{"formula": "Ruddlesden-Popper-type Sr2TiO4 with 2 La and 2 Al substituting for Sr and Ti, respectively, per 4 formula units", "case": "lowest arrangement found, stress-free, space group Pmma, the ideal Ruddlesden-Popper cell's axes a ≤ b, single domain at 0 K and fixed strain", "xc": "r2SCAN+rVV10 with PBEsol's Born charges and ε∞", "remark": "this method missed its lab check", "effective dielectric constant along the b axis over a ±1 MV/cm field range": 26.2, "field-induced polarization along b at 1 MV/cm [μC/cm²]": 2.23, "energy storage density at 1 MV/cm along b [J/cm³]": 1.11}
{"formula": "perovskite modification of LaAlO3", "case": "(001) film at +1% biaxial strain, space group Imma, pseudocubic axes a ≤ b, single domain at 0 K and fixed strain", "xc": "GGA-PBEsol", "remark": "not checked against measurements", "effective dielectric constant perpendicular to the film plane over a ±1 MV/cm field range": 25.4, "field-induced polarization perpendicular to the film at 1 MV/cm [μC/cm²]": 2.16, "stored energy density at an out-of-plane field of 1 MV/cm [J/cm³]": 1.09}